Simulation summary

We ran r2SCAN+rVV10 on Zn/Si co-substituted wurtzite AlN with cation-site fractions of 16.7% Zn and 16.7% Si ((0001)-oriented film at +1% biaxial strain, single Al32Zn8Si8N48 special quasirandom structure) and found that its mean basal-plane Born effective charge of Al (⊥ c) is 2.59 e, its mean c-axis Born effective charge of Al is 2.74 e, its mean basal-plane Born effective charge of Zn (⊥ c) is 1.81 e, its mean c-axis Born effective charge of Zn is 1.93 e, its mean basal-plane Born effective charge of Si (⊥ c) is 3.13 e and its mean c-axis Born effective charge of Si is 3.21 e.

When wurtzite AlN doped with 16.7% Gd on the cation sites ((0001)-oriented film at +1% biaxial strain, single Al40Gd8N48 special quasirandom structure) is calculated with r2SCAN+rVV10, the mean basal-plane Born effective charge of Al (⊥ c) is 2.60 e, the mean c-axis Born effective charge of Al is 2.72 e, the mean basal-plane Born effective charge of Gd (⊥ c) is 3.19 e, the mean c-axis Born effective charge of Gd is 3.45 e, the mean basal-plane Born effective charge of N (⊥ c) is -2.70 e and the mean c-axis Born effective charge of N is -2.84 e.

We ran r2SCAN+rVV10 on wurtzite AlN with O on 6.25% of the anion sites and compensating vacancies on 2.08% of the cation sites ((0001) film at -2% biaxial strain, Al47N45O3 cell) and found that its mean basal-plane Born effective charge of Al (⊥ c) is 2.52 e, its mean c-axis Born effective charge of Al is 2.66 e, its mean basal-plane Born effective charge of N (⊥ c) is -2.50 e, its mean c-axis Born effective charge of N is -2.61 e, its mean basal-plane Born effective charge of O (⊥ c) is -1.97 e and its mean c-axis Born effective charge of O is -2.52 e.

When wurtzite Al0.75Sc0.25N doped with 8.33% B on the cation sites ((0001)-oriented film at -2% biaxial strain, single Al32Sc12B4N48 special quasirandom structure) is calculated with r2SCAN+rVV10, the mean basal-plane Born effective charge of Al (⊥ c) is 2.61 e, the mean c-axis Born effective charge of Al is 2.74 e, the mean basal-plane Born effective charge of B (⊥ c) is 2.20 e, the mean c-axis Born effective charge of B is 2.70 e, the mean basal-plane Born effective charge of Sc (⊥ c) is 3.09 e and the mean c-axis Born effective charge of Sc is 3.20 e.

We ran r2SCAN+rVV10 on Mg/Hf co-substituted wurtzite AlN with cation-site fractions of 8.33% Mg and 8.33% Hf ((0001)-oriented film at +3% biaxial strain, single Al40Mg4Hf4N48 special quasirandom structure) and found that its mean basal-plane Born effective charge of Al (⊥ c) is 2.57 e, its mean c-axis Born effective charge of Al is 2.79 e, its mean basal-plane Born effective charge of Mg (⊥ c) is 1.83 e, its mean c-axis Born effective charge of Mg is 2.10 e, its mean basal-plane Born effective charge of Hf (⊥ c) is 3.49 e and its mean c-axis Born effective charge of Hf is 4.24 e.

When Li/Ta co-substituted wurtzite AlN with cation-site fractions of 4.17% Li and 4.17% Ta (zero pressure, one Al44Li2Ta2N48 SQS) is calculated with r2SCAN+rVV10, the mean basal-plane Born effective charge of Al (⊥ c) is 2.56 e, the mean c-axis Born effective charge of Al is 2.73 e, the mean basal-plane Born effective charge of Li (⊥ c) is 0.91 e, the mean c-axis Born effective charge of Li is 0.98 e, the mean basal-plane Born effective charge of Ta (⊥ c) is 3.65 e and the mean c-axis Born effective charge of Ta is 4.34 e.

We ran r2SCAN+rVV10 on tetragonal (P42/nmc) ZrO2 with Al on 6.25% of the cation sites, compensating vacancies on 1.56% of the O sites and uncompensated vacancies on 1.56% of the O sites (stress-free, one quasi-random Zr30Al2O62 cell) and found that its mean Born effective charge on Al atoms is 3.23 e, its mean Born effective charge on Zr atoms is 5.32 e and its mean Born effective charge on O atoms is -2.68 e.